DFT-r2SCAN gives SrHg [Pm-3m, #221] an average Sr Bader charge of 1.31 e and an average Hg Bader charge of -1.31 e.

DFT-r2SCAN predicts that Sc<sub>4</sub>Mg<sub>5</sub>Pd<sub>2</sub> [P2/m, #10] has an elastic tensor component C<sub>44</sub> of 28.9 GPa, an elastic tensor component C<sub>55</sub> of 26.2 GPa, an elastic tensor component C<sub>66</sub> of 11.3 GPa, an elastic tensor component C<sub>15</sub> of -3.9 GPa, an elastic tensor component C<sub>25</sub> of 5.1 GPa and an elastic tensor component C<sub>35</sub> of 6.1 GPa.

r2SCAN+rVV10 predicts that C8H22MnSi2 [P-1] has an elastic tensor component C<sub>44</sub> of 6.2 GPa, an elastic tensor component C<sub>55</sub> of 6.6 GPa, an elastic tensor component C<sub>66</sub> of 4.6 GPa, an elastic tensor component C<sub>14</sub> of 0.7 GPa, an elastic tensor component C<sub>15</sub> of -0.5 GPa and an elastic tensor component C<sub>16</sub> of -0.2 GPa.

DFT-r2SCAN gives Sr<sub>2</sub>MgMoO<sub>6</sub> double perovskite [P2<sub>1</sub>/c, #14] a band gap pressure coefficient of 6.3 meV/GPa, a calculated volume deformation potential of the band gap a<sub>V</sub> of -0.90 eV, a calculated slope of the minimum direct gap vs. ln(V/V<sub>0</sub>) of -0.94 eV and a bulk modulus under hydrostatic loading of 142 GPa.

DFT-r2SCAN predicts that Sr4CaGe3 [I4/mcm] has a magnitude of C<sub>Q</sub>(Ca) of 4.75 MHz and a frequency of the uppermost Ca NQR line of 1.02 MHz.

r2SCAN + spin-orbit coupling gives CsAuTe [Pmma, #51] a spin-splitting energy ΔE (VB) of 0.00 meV, a spin-splitting parameter α of the valence band of 0.00 eV Å, a conduction-band spin splitting of 0.00 meV and a spin-splitting strength α in the conduction band of 0.00 eV Å.

DFT-r2SCAN predicts that Zr2GeAs [R-3m] has a PDOS(E<sub>F</sub>) of zirconium 4d orbitals per eV per atom of Zr of 0.65, a PDOS(E<sub>F</sub>) of germanium 4s orbitals per eV per atom of Ge of 0.010, a PDOS(E<sub>F</sub>) of germanium 4p orbitals per eV per atom of Ge of 0.16, a PDOS(E<sub>F</sub>) of arsenic 4s orbitals per eV per atom of As of 0.008 and a PDOS(E<sub>F</sub>) of arsenic 4p orbitals per eV per atom of As of 0.15.

DFT-r2SCAN gives Y2ZnGa3 [Imm2] a CIE 1976 lightness of 73, a CIE 1976 a* coordinate of 2, a CIELAB b* (+ yellow, − blue) of -2 and a C* of 3.

DFT-r2SCAN predicts that TaMnAl [Imma, #74] has a calculated band gap with SOC of 0.00 eV.

DFT-r2SCAN gives CaNiIrGa<sub>2</sub> [I-4m2, #119] a number of electrons in occupied 3d states per Ni atom of 8.9, a band center ε_3d − E<sub>F</sub> of occupied Ni states of -1.75 eV, a number of electrons in occupied 5d states per Ir atom of 8.2, a band center ε_5d − E<sub>F</sub> of occupied Ir states of -2.75 eV, a number of electrons in occupied 4s states per Ga atom of 1.3 and a band center ε_4s − E<sub>F</sub> of occupied Ga states of -6.93 eV.

r2SCAN+U shifted to the HSE06 gap predicts that BaMo2O2(P2O7)2 [P21/c] has a n(0) of 1.82, a high-frequency dielectric constant of 3.32, a real part of the complex refractive index at 589 nm of 1.86, a birefringence in the long-wavelength limit of 0.128, a birefringence at 589 nm of 0.145 and an Abbe value of 25.

DFT-r2SCAN gives LaNiPdGa<sub>2</sub> [P4/nmm, #129] an ε<sub>1</sub> at 633 nm of -7.7 and an imaginary part of the dielectric constant at a wavelength of 633 nm of 14.

DFT-r2SCAN predicts that LaIrGe<sub>2</sub> [Immm, #71] has a resistivity × MFP, worst axis of 46.1 ×10⁻¹⁶ Ω m².

DFT-r2SCAN gives ZrNi<sub>2</sub>As [P6<sub>3</sub>/mmc, #194] an incompressibility of 175 GPa.

DFT-r2SCAN gives Ni<sub>2</sub>Ga [C2/m, #12] an ε<sub>1</sub> at 633 nm of -9.0 and an imaginary part of the dielectric constant at a wavelength of 633 nm of 18.

DFT-r2SCAN gives K<sub>3</sub>Cu<sub>2</sub>HP<sub>4</sub>O<sub>14</sub> [P-1, #2] a band gap pressure coefficient of -26.2 meV/GPa, a calculated volume deformation potential of the band gap a<sub>V</sub> of 0.97 eV, a calculated slope of the minimum direct gap vs. ln(V/V<sub>0</sub>) of 0.98 eV, a slope of ln(magnetic moment) vs. ln(volume) of 0.01 and a bulk modulus under hydrostatic loading of 36.9 GPa.